{"formula": "cubic La2O3", "sg": "Ia-3", "case": "Y on La's site, site 8a at 0 0 0", "xc": "r²SCAN with HSE06 band edges", "emission FWHM at 300 K for electron capture in charge state +1 [eV]": 0.63}
{"formula": "Na5Hf2F13", "sg": "C2/m", "case": "F vacancy, site 8j at 0.13 0.27 0.93", "xc": "r²SCAN with HSE06 band edges", "remark": "further charges may be stable", "number of unpaired electrons in the +1 charge state": 0.00, "number of unpaired electrons in the 0 charge state": 1, "number of unpaired electrons in the -1 charge state": 0.00}
{"formula": "Lu3Cu4Si4", "sg": "Immm", "case": "(121) face, top layer Cu, then Si", "xc": "r2SCAN", "surface energy per unit area [J/m^2]": 1.51}
{"formula": "hexagonal BN", "case": "W at the B position, growth conditions giving the lowest defect formation energy", "xc": "r²SCAN+rVV10 with HSE06 band edges", "defect formation energy at the valence band maximum (q = -3) [eV]": 21.88}
{"formula": "Na2Ca3Si6O16", "sg": "P-1", "case": "Ca vacancy, site 2i at 0.47 0.62 0.62", "xc": "r²SCAN with HSE06 band edges", "(2+/+) level relative to the valence band maximum [eV]": 0.60, "(2+/+) level's depth below the conduction band minimum [eV]": 5.48, "(+/0) level relative to the valence band maximum [eV]": 0.67, "(+/0) level's depth below the conduction band minimum [eV]": 5.42, "(-/2-) level relative to the valence band maximum [eV]": 2.54, "(-/2-) level's depth below the conduction band minimum [eV]": 3.54}
{"formula": "zinc-blende CdSe", "sg": "F-43m", "case": "interstitial H, in the growth that favours it most", "xc": "r²SCAN+rVV10 with HSE06 band edges", "defect formation energy at the valence band maximum (q = +1) [eV]": 0.69, "defect formation energy at the valence band maximum (q = 0) [eV]": 2.19, "defect formation energy at the valence band maximum (q = -1) [eV]": 3.79}
{"formula": "HfO2", "sg": "Pca21", "case": "F-Sr pair (F_O–Sr_Hf)", "xc": "HSE06", "remark": "the host may rearrange around F_O–Sr_Hf(+1)", "μ_spin(q = +1) [μ_B]": 0}
{"formula": "bixbyite In2O3", "sg": "Ia-3", "case": "Ga-Mo pair (Ga_In–Mo_In)", "xc": "HSE06", "μ_spin(q = +3) [μ_B]": 0, "μ_spin(q = +2) [μ_B]": 1, "μ_spin(q = +1) [μ_B]": 2}